[r2SCAN+D3] rocksalt YbSe: polycrystalline shear modulus G = 46.3 GPa, Young's modulus of a randomly oriented polycrystal = 110 GPa, polycrystalline Poisson's ratio ν = 0.190, C11 = 160 GPa, C12 = 9.0 GPa, C13 = 9.0 GPa
[r2SCAN+D3] intermetallic MnPd [Pm-3m, #221]: E_f = -0.54 eV per atom